1. monoclinic Cu2 Mn1 Zn6 (001) in #12, 11.3 Å thick film: HSE06 (remark: not the ground state) calculated band gap 0.00 eV
2. monoclinic Bi1 P1 Sr2 Zn1 (010) in #11, 8.9 Å thick film: HSE06 calculated band gap 1.27 eV
3. Ti4TaRu3Cu2 in R3m, (11-20) surface, 8.7 Å film: r²SCAN calculated band gap 0.00 eV
4. triclinic ordered Cd0.375Hg0.625O in #1: r2SCAN+D3(BJ) calculated band gap 0.87 eV
5. Al3 Zn1, (110) film, film thickness ~8 Å, {100}-oriented with respect to the parent cubic axes, Ga in place of the outermost Al: HSE06 calculated band gap 0.00 eV
6. alpha-dicobalt silicide (110), 4.4 Å thick film: GGA-PBEsol calculated band gap 0.00 eV; vs expt.: bulk Co2Si (Pnma): band gap 0 eV (metallic, no gap)
7. trigonal O6 S1 Se2 Yb6 in #162: M11 (remark: 4f levels left out) calculated band gap 7.79 eV
8. orthorhombic ordered CdSe0.25Te0.75 in #38: GGA-PBEsol calculated band gap 0.34 eV